With r2SCAN+rVV10 with HSE06 band edges, we obtain for R-3 ZnTiO3(0001) on F-43m BN(111)B a valence band step from BN to ZnTiO3 of -2.54 eV and a conduction band step from BN to ZnTiO3 of -3.58 eV. With r2SCAN+rVV10 with HSE06 band edges, we obtain for a thorium diselenide (001)/zirconium molybdate (20-1) stack a valence band step from ZrMo2O8 to ThSe2 of 3.85 eV and a conduction band step from ZrMo2O8 to ThSe2 of 0.57 eV. With r2SCAN+rVV10 with HSE06 band edges, we obtain for a C-type praseodymium(III) oxide (110)/rhombohedral lanthanum aluminate (10-14) stack (remark: 4f levels left out) a valence band step from LaAlO3 to Pr2O3 of 0.09 eV and a conduction band step from LaAlO3 to Pr2O3 of -0.11 eV. Calculations on a gallium arsenide (100)/cadmium tin phosphide (100) stack, fit 3 with r2SCAN+rVV10 (remark: not checked against measurements) yield a valence band step from CdSnP2 to GaAs of 0.25 eV and a conduction band step from CdSnP2 to GaAs of 0.34 eV.